Calculated properties

r²SCAN+SOC predicts that hole carriers in CaAu2(SO4)4 [C2/m] (remark: The holes are so heavy that they may hop rather than move in bands, which the calculation assumes) has a peak thermoelectric power factor per relaxation time at 300 K of 5.9 ×10¹⁰ W/(m K² s), a peak thermoelectric power factor per relaxation time at 600 K of 6.1 ×10¹⁰ W/(m K² s) and a peak thermoelectric power factor per relaxation time at 900 K of 6.3 ×10¹⁰ W/(m K² s).

r²SCAN+SOC predicts that hole carriers in InAsF6 [R-3] (remark: The holes are so heavy that they may hop rather than move in bands, which the calculation assumes) has a peak thermoelectric power factor per relaxation time at 300 K of 21 ×10¹⁰ W/(m K² s), a peak thermoelectric power factor per relaxation time at 600 K of 28 ×10¹⁰ W/(m K² s) and a peak thermoelectric power factor per relaxation time at 900 K of 30 ×10¹⁰ W/(m K² s).

HSE06+SOC predicts that hole carriers in Si3As4 [P-43m] has a peak thermoelectric power factor per relaxation time at 300 K of 38 ×10¹⁰ W/(m K² s), a peak thermoelectric power factor per relaxation time at 600 K of 88 ×10¹⁰ W/(m K² s) and a peak thermoelectric power factor per relaxation time at 900 K of 150 ×10¹⁰ W/(m K² s).

HSE06+SOC gives free carriers (electrons) in AgBiOS [P4/nmm] a peak thermoelectric power factor per relaxation time at 300 K of 2.2 ×10¹⁰ W/(m K² s), a peak thermoelectric power factor per relaxation time at 600 K of 7.3 ×10¹⁰ W/(m K² s) and a peak thermoelectric power factor per relaxation time at 900 K of 15 ×10¹⁰ W/(m K² s).